{"formula": "O_i in the asymmetric Σ23 (40.5°) (5 -14 3)/(-5 -13 6) GB, bcc Mo", "case": "site ranked 17 of 86 from the most stable by a learned potential, 0.66 solute atoms per nm²", "xc": "RPBE", "remark": "not checked against measurements", "impurity segregation energy from the most stable site in the molybdenum bulk (negative if the impurity is bound) [eV]": -2.00}
{"formula": "the reaction CNH* → CN* + H* on Ni/Si-terminated NiSi(010) (axes b < a < c)", "xc": "RPBE//rev-vdW-DF2", "remark": "not checked against measurements", "reaction energy with each species adsorbed separately [eV]": -0.10}